DFT results

Ba2SnO4 (dibarium stannate) in P21/m, No. 11 by HSE => highest Γ-point phonon frequency of the simulation cell 688.5 cm⁻¹
Tl2LaAcSe2S2 in P2/m, No. 10 by HSE => highest Γ-point phonon frequency of the simulation cell 226.3 cm⁻¹, enthalpy of mixing ΔH_mix from the P2/m end members AcLaTl2Se4 and AcLaTl2S4 3.128 meV per atom
Ca2TaO3 in C2/m by GGA-PBEsol => highest Γ-point phonon frequency of the simulation cell 498.1 cm⁻¹
ZnSe (zinc monoselenide) in P6422, No. 181 by Stillinger-Weber (force field) => highest Γ-point phonon frequency of the simulation cell 281.6 cm⁻¹
InCs3Cl6 in R-3, No. 148 by HSE => highest Γ-point phonon frequency of the simulation cell 269.4 cm⁻¹
Ta3TiSi2 in Fmm2, No. 42 by PET-OMat-S (machine-learned potential) => highest Γ-point phonon frequency of the simulation cell 422.8 cm⁻¹
Cu3As in Pm-3m by HSE => highest Γ-point phonon frequency of the simulation cell 319.8 cm⁻¹
Sr3BaAsSe2I in Pm, No. 6 by HSE => highest Γ-point phonon frequency of the simulation cell 157.7 cm⁻¹, enthalpy of mixing ΔH_mix from the P2/m end members Ba4AsSe2I and Sr4AsSe2I 7.271 meV per atom
CdHfO3 in R3c by MACE-MPA-0 (machine-learned potential) => highest Γ-point phonon frequency of the simulation cell 738.9 cm⁻¹
TlCdInI5Br in P1 by HSE => highest Γ-point phonon frequency of the simulation cell 150.8 cm⁻¹, enthalpy of mixing ΔH_mix from the P312 end members TlCdInBr6 and TlCdInI6 1.061 meV per atom
SnMnLi2Se4 in I-4, No. 82, under biaxial strain of +3% in the (001) plane, other dimensions fixed by GGA-PBEsol => highest Γ-point phonon frequency of the simulation cell 310.1 cm⁻¹, highest spin magnetic moment among all atomic sites 4.183 Bohr magnetons, E(ε) − E(0) 8.784 meV per atom, average in-plane stress (tensile positive) 1.776 GPa
CdLiCsSe2 in I-4m2, No. 119 by GGA-PBEsol (remark: doubtful: two programs disagree under PBEsol) => highest Γ-point phonon frequency of the simulation cell 329.4 cm⁻¹